Calculated properties

Calculations on β-Zn₂V₂O₇ (applied [010]–[100] shear of +5.4%) with HSE yield a calculated direct band gap of 4.095 eV, a m_h* (harmonic average over directions) of 1.869 m_0, a ΔE vs. the undeformed cell of -7.865 meV atom⁻¹ and a τ of -0.716 GPa.

With HISS, we obtain for HfZrPtS₆ [Cm] a calculated direct band gap of 2.276 eV.

With evGW@r2SCAN, we obtain for C2N2Te3 [Pnma] a calculated direct band gap of 3.605 eV.

With HISS, we obtain for C₅H₅BrClN [Pca2₁] a calculated direct band gap of 4.636 eV.